Calculated properties

1. α-cristobalite SiO$_2$(101) slab terminated by 4.9 single Si–OH groups per nm² of surface, etch step (*O)3SiF + H2(g) → (*O)2SiHF + *OH (H2 breaking the Si-O back bond), computational cell spanning 1.63 nm² in the surface plane: HSE06-D3(BJ)//r²SCAN+rVV10 (remark: r2SCAN+rVV10 missed its lab check on barriers) intrinsic activation barrier (referenced to the adsorbed reactants) 2.51 eV, TS energy relative to isolated reactants 2.43 eV, reverse barrier 1.07 eV
2. Si(111) terminated with one H per outermost Si atom, etch step (*Si)GeCl3 + H(g) → *Si• + GeHCl3(g) (H• breaking the last Ge-Si back bond, from the Ge side), simulation cell with a 1.15 nm² cross-section parallel to the surface: r²SCAN+rVV10 (remark: this method missed its lab check on barriers; its electronic state is in doubt; semilocal DFT tends to lower or remove radicals' barriers; the saddle covers only a later part of the step) ΔE‡ relative to the initial state 0.20 eV, overall activation barrier including product desorption (maximum energy increase from any state to a subsequent one) 0.31 eV